DFT-HSE06 run on hexagonal InN, Ti_i defect (remark: a lower state may be missing; a further charge may be stable; this method missed its lab check) finished: highest stable charge = 4 e, lowest stable charge = 0.00 e
DD-RSH-CAM run on ZnInGaO4 (space group R3m), Ce on Zn's site (remark: a further charge may be stable; not checked against measurements) finished: highest stable charge = 2 e, lowest stable charge = 0.00 e